First-principles data

Within DFT (r2SCAN), the (10-10) surface of cadmium zinc selenide CdZn<sub>2</sub>Se<sub>3</sub> (P31m, no. 157) (12.2 Å film) is found to have an electron affinity of 3.89 eV. the (010) Ga<sub>2</sub>AlB<sub>2</sub>As<sub>5</sub> surface (Cm, no. 8) (5.6 Å film) was studied in DFT (r2SCAN), where its electron affinity equals 4.92 eV. the (11-20) ordered Cs<sub>0.5</sub>Na<sub>0.5</sub>CdSb surface (P-3m1, no. 164) (7.3 Å film) was studied in r²SCAN+D3(BJ)-ATM, where its electron affinity equals 3.35 eV. Within DFT-LDA, substitutional O on the F site (O<sub>F</sub>) (site 2 of 6) in a sheet of zinc bismuth fluoride ZnBi<sub>2</sub>F<sub>12</sub> (2.78% O) is found to have an electron affinity of 9.35 eV. The (11-20) surface of lead cadmium telluride Pb<sub>2</sub>CdTe<sub>3</sub> (P-3m1, no. 164) (11.1 Å film) was studied in DFT (r2SCAN), where its electron affinity equals 3.95 eV. Within HSEsol, the (100) NaZnAsO<sub>4</sub> surface (I-4, no. 82) (12.8 Å film) is found to have an electron affinity of 3.84 eV. Within DFT (r2SCAN), the (010) surface of Cd2P3I (C2/c) (13.9 Å film) is found to have an electron affinity of 4.19 eV. Within DFT (r2SCAN), the (11-20) surface of CdZn4Se2Te3 (R3m) (4.2 Å film) is found to have an electron affinity of 3.04 eV. Within hybrid DFT (HSE06), the (001) Bi<sub>2</sub>O<sub>2</sub>Se surface (C2/c, no. 15) (8.6 Å film) is found to have an electron affinity of 3.62 eV. Within DFT (PBEsol), the (100) Pb<sub>7</sub>S<sub>3</sub>Se<sub>4</sub> surface (C2/m, no. 12) (8.6 Å film) is found to have an electron affinity of 4.08 eV. The (100) surface of tantalum iridium oxide TaIrO<sub>4</sub> (C2/m, no. 12) (11.9 Å film) was studied in r²SCAN+D3(BJ)-ATM, where its electron affinity equals 5.36 eV. Within hybrid DFT (HSE06), a two-dimensional structure of copper chromium sulfide Cu<sub>2</sub>CrS<sub>4</sub> (P-42m, no. 111) (3 layers) is found to have an electron affinity of 4.81 eV. The (11-20) surface of silver thallium oxide AgTlO<sub>2</sub> (R-3m, no. 166) (8.6 Å film) was studied in hybrid DFT (HSE06) (remark: doubtful: this k-mesh is coarse for a metal), where its electron affinity equals 4.94 eV. Substitutional Te on the S site (Te<sub>S</sub>) (site 4 of 6) in a sheet of Sb<sub>3</sub>AsS<sub>6</sub> (1 in 18) was studied in hybrid DFT (HSE06) (remark: doubtful: the cell isn't fully relaxed), where its electron affinity equals 3.96 eV. Within DFT (r2SCAN), the (11-20) surface of magnesium nitride Mg<sub>3</sub>N<sub>2</sub> (R-3c, no. 167) (10.8 Å film) is found to have an electron affinity of 2.10 eV. A thin (001)-oriented layer of sodium titanium oxide Na<sub>2</sub>TiO<sub>3</sub> (about 8 Å thick, with K for the outermost Na) was studied in optB86b-vdW, where its electron affinity equals 1.47 eV. The (100) surface of RbNaSe (P4/nmm) (9.6 Å film) was studied in hybrid DFT (HSE06), where its electron affinity equals 1.57 eV. A sheet of TlF (Pbcm) (1 layer) was studied in DFT-LDA, where its electron affinity equals 2.67 eV. Within DFT (r2SCAN), the (010) PbSnSSe surface (Cm, no. 8) (8.5 Å film) is found to have an electron affinity of 4.03 eV. Within PBEsol+D3, the (11-20) surface of cadmium tin oxide CdSnO<sub>3</sub> (R3c, no. 161) (8.3 Å film) is found to have an electron affinity of 5.61 eV. Within DFT-LDA, the (100) HPN<sub>2</sub> surface (P2<sub>1</sub>2<sub>1</sub>2<sub>1</sub>, no. 19) (7.0 Å film) is found to have an electron affinity of 4.07 eV. The (010) surface of KAsF6 (C2/m) (7.7 Å film) was studied in DFT (PBEsol), where its electron affinity equals 4.04 eV. Within mBEEF, the (010) ordered Si<sub>0.5</sub>Sn<sub>0.5</sub> surface (Pnnm, no. 58) (12.7 Å film, hydrogen-capped) is found to have an electron affinity of 3.67 eV. Within SCAN+rVV10, a sheet of MgPSe3 is found to have an electron affinity of 3.75 eV.